Computed values

Compound & Symmetry & Case & Method & Remark & Result \\
\hline
non-crystalline SiO$_2$ with 4.1 surface OH groups per square nanometer & - & reaction [C4H10O2Si]H* + HfCp(NMe2)3 → [C4H10O2Si]Hf(C5H5)(NMe2)2* + HNMe2 (HfCp(NMe2)3 = (cyclopentadienyl)tris(dimethylamido)hafnium) at a full inhibitor layer of butyltrihydroxysilane (bound by Si(nBu)(OH)3 + H* → SiC4H11O2* + H2O; 2.8 per nm²), 1.45 nm² cell, gas at 10 Pa & transition-state theory on r2SCAN+rVV10 & not checked against measurements; from a constrained structure, not a true saddle; one patch of a glass that a learned potential made; the slab has a lower form; the true top may be higher; with estimated vibrations & log10 of the net rate per site in s⁻¹ at 150 °C, for this reaction in the absence of competing ones -2.3; log10 of the net rate per site in s⁻¹ at 250 °C, for this reaction in the absence of competing ones -2.9; log10 of the net rate per site in s⁻¹ at 350 °C, for this reaction in the absence of competing ones -3.2 \\
Al$_3$Ni$_5$ & Cmmm & Al_Ni–V_Ni defect complex, with the a axis shorter than b & PBEsol & not checked against measurements & complex binding energy (Ni vacancy and Al on Ni's site, positive = bound) 0.06 eV \\
polar orthorhombic (Pca21) ZrO2 with La on 6.25% of the cation sites, compensating vacancies on 1.56% of the O sites and uncompensated vacancies on 1.56% of the O sites & - & stress-free, one quasi-random Zr30La2O62 cell, uniform polarization reversal through the tetragonal structure & PBEsol & not checked against measurements; an electronic state is unsure & ΔE(reversed − initial), same dopant site occupancy 40.9 meV per formula unit \\
gaseous aluminium trifluoride (AlF3) & - & Al atom (bonded to 3 F), isolated molecule & PBEsol ΔSCF on r2SCAN+rVV10 geometries & its lab check passed, but lacked some of these elements & Al 2p3/2 BE shift from Al with 3 bonded Cl neighbors in AlCl$_3$ vapor 0.97 eV \\
aqueous cleavage of the Si-Si bond of SiH3-SiH3 (a cluster model of silicon) by HF with HCl & - & 3 further explicit waters, etchant at 1 mol/L, its parts already together, direct path with no adduct & DLPNO-CCSD(T)/CBS//B3LYP-D4 plus ωB97M-V/SMD solvation & this method missed its lab check & Gibbs free energy of association of the separated reactants into the reactant complex at 25 °C 33.5 kJ/mol; free-energy barrier from the separated reactants for Si–F bond formation and Si–Si bond cleavage with 2 hydrogen transfers at 25 °C 118.5 kJ/mol; Gibbs energy ΔG of the post-reactive complex relative to the reactants at infinite separation (25 °C) -66.9 kJ/mol \\
CCCCC* → CCC* + C2* step on the Ni-terminated (100) facet of δ-Ni$_2$Si, indexed with b < a < c & - & - & r2SCAN+rVV10//rev-vdW-DF2 & not checked against measurements & ΔE$_r$ (each adsorbed species calculated separately) 0.27 eV \\
reaction Mo((CH3)3CNH)(NH)* → Mo((CH3)3CNH2)N* on Mo/N-terminated β-Mo2N(001) & - & - & optB88-vdW//rev-vdW-DF2 & the same calculation in rev-vdW-DF2 missed its lab check & forward barrier E$_a$,fwd, referenced to the adsorbed reactant 2.37 eV \\
gas-phase reaction SeH(OEt) → SeH(OH) + C2H4 & - & - & ωB97M-V//PBE0-D3(BJ) & not checked against measurements & enthalpy change of the reaction at 298 K 67.2 kJ/mol; Δ$_r$G (298 K, 1 bar) 22 kJ/mol; Δ$_r$G (500 K, 1 bar) -10 kJ/mol; Δ$_r$G (700 K, 1 bar) -41 kJ/mol \\